Computed values

r2SCAN+rVV10 gives SiHCl3 adsorbed on bare Ru(0001) (coverage 0.99 per nm², reacted: split into SiCl2 (on Ru), H (on Ru) and Cl (on Ru), 1 Si-H and 1 Si-Cl bonds opened) (remark: this method missed its lab check; other products may be lower) a reactive adsorption energy from the gas (negative if exothermic) of -3.80 eV.

LAK on r2SCAN geometries predicts that the nearest metal to an H on metal at interstitial H (charge -1) in indium gallium oxide (amorphous, 1 In per 2 Ga) (remark: such values missed their lab check; a learned potential made the glass; some sites include a lasting rearrangement of the glass; most sites probably have a lower form) has a size of the quadrupole coupling C_Q of ⁷¹Ga (mean over 4 sites where that is Ga) of 20.3 MHz, a size of the quadrupole coupling C_Q of ⁷¹Ga (lowest of 4 sites where that is Ga) of 10.1 MHz, a size of the quadrupole coupling C_Q of ⁷¹Ga (highest of 4 sites where that is Ga) of 29.6 MHz and a scatter (1σ) of the size of the quadrupole coupling C_Q of ⁷¹Ga (over 4 sites where that is Ga) of 8.7 MHz.